{"compound": "amorphous In-Ga-Zn oxide (In:Ga:Zn = 1:1:2)", "system": "Zn atom (bonded to 4 O; to 3 O without the defect; 3.60 Å from the defect) at interstitial H (charge -1; as H on metal; nearest metals Ga at 1.6 Å, Zn at 2.1 Å, Zn at 3.0 Å, In at 3.2 Å and Zn at 3.3 Å)", "method": "DFT (r2SCAN)", "remark": "such values missed their lab check; a learned potential made the glass; usually not the lowest form at this charge; includes a lasting rearrangement of the glass; the sign means little, as η is near 1", "C_Q (e²qQ/h) of ⁶⁷Zn [MHz]": 22.4, "quadrupolar asymmetry": 0.95}
{"compound": "a-InZnO (In:Zn = 1:5)", "system": "Zn atom (with a share of the trapped electrons; neighbours O at 1.91, 1.97 and 2.32 Å; nearest metal Zn at 2.48 Å; 4.25 Å from the defect) at interstitial H (charge -1; as a hydroxyl; nearest metals Zn at 2.4 Å, Zn at 2.5 Å, In at 2.6 Å, Zn at 2.7 Å and In at 2.9 Å)", "method": "LAK on r2SCAN geometries", "remark": "such values missed their lab check; a learned potential made the glass; it may ionize in a larger cell; metals trap two of the electrons, and in HSE06 such forms are almost never as stable as charge +1", "C_Q (e²qQ/h) of ⁶⁷Zn [MHz]": 33.5, "quadrupolar asymmetry": 0.40}
{"compound": "a-InGaZnO4", "system": "Zn atom (neighbours O at 1.90, 1.97 and 2.03 Å; H at 1.71 Å; nearest metal Ga at 2.93 Å; 1.71 Å from the defect) at an O vacancy holding two H (charge 0; as two H on metals; the missing O was bonded to 2 In, 1 Ga and 1 Zn; nearest metals In at 2.1 Å, Zn at 2.2 Å, Ga at 2.3 Å, In at 2.6 Å and Zn at 3.0 Å)", "method": "HSE06 on r2SCAN geometries", "remark": "such values missed their lab check; a learned potential made the glass", "C_Q (e²qQ/h) of ⁶⁷Zn [MHz]": -22.9, "quadrupolar asymmetry": 0.46}
{"compound": "amorphous mixed oxide of indium, gallium and zinc in the atomic proportions 4:2:3", "system": "Zn atom (bonded to 4 O; 2.01 Å from the defect) at an O vacancy holding one H (charge +1; as H on metal; the missing O was bonded to 1 In, 1 Ga and 1 Zn; nearest metals Ga at 2.0 Å, Zn at 2.0 Å, In at 2.2 Å, In at 3.2 Å and In at 3.3 Å)", "method": "LAK on r2SCAN geometries", "remark": "such values missed their lab check; a learned potential made the glass; includes a lasting rearrangement of the glass", "C_Q (e²qQ/h) of ⁶⁷Zn [MHz]": 36.9}
{"compound": "amorphous In-Ga-Zn oxide (In:Ga:Zn = 5:1:3)", "system": "Zn atom (neighbours O at 1.88, 1.97, 1.98 and 2.17 Å; nearest metal In at 2.90 Å; 3.97 Å from the defect) at interstitial H (charge +1; as a hydroxyl; nearest metals In at 2.5 Å, In at 2.5 Å, In at 3.0 Å, In at 3.0 Å and In at 3.0 Å)", "method": "LAK on r2SCAN geometries", "remark": "such values missed their lab check; a learned potential made the glass", "C_Q (e²qQ/h) of ⁶⁷Zn [MHz]": 47.0, "quadrupolar asymmetry": 0.44}
{"compound": "amorphous mixed oxide of indium, gallium and zinc in the atomic proportions 3:1:2", "system": "Zn atom (bonded to 4 O; 3.23 Å from the defect) at an O vacancy holding one H (charge -1; as H on metal; the missing O was bonded to 3 In and 1 Zn; nearest metals Zn at 1.7 Å, In at 2.1 Å, In at 2.4 Å, In at 2.5 Å and In at 3.5 Å)", "method": "HSE06 on r2SCAN geometries", "remark": "such values missed their lab check; a learned potential made the glass; it may ionize in a larger cell; metals trap two of the electrons, and in HSE06 such forms are almost never as stable as charge +1", "C_Q (e²qQ/h) of ⁶⁷Zn [MHz]": 27.4}
{"compound": "amorphous mixed oxide of indium, gallium and zinc in the atomic proportions 1:3:2", "system": "Zn atom (bonded to 4 O; 2.67 Å from the defect) at an O vacancy holding one H (charge -1; as H on metal; the missing O was bonded to 1 In, 1 Ga and 1 Zn; nearest metals Zn at 1.5 Å, Ga at 1.6 Å, In at 2.4 Å, Ga at 3.1 Å and Zn at 3.3 Å)", "method": "HSE06 on r2SCAN geometries", "remark": "such values missed their lab check; a learned potential made the glass; the structure isn't a minimum in HSE06; metals trap two of the electrons, and in HSE06 such forms are almost never as stable as charge +1", "C_Q (e²qQ/h) of ⁶⁷Zn [MHz]": -12.4}
{"compound": "a-InZnO (In:Zn = 1:2)", "system": "Zn atom (bonded to 4 O; 1.99 Å from the defect) at an O vacancy (charge +2; the missing O was bonded to 1 In and 3 Zn; nearest metals Zn at 2.0 Å, Zn at 2.2 Å, In at 2.4 Å, Zn at 2.7 Å and Zn at 3.3 Å)", "method": "LAK on r2SCAN geometries", "remark": "such values missed their lab check; a learned potential made the glass; includes a lasting rearrangement of the glass", "C_Q (e²qQ/h) of ⁶⁷Zn [MHz]": 44.7}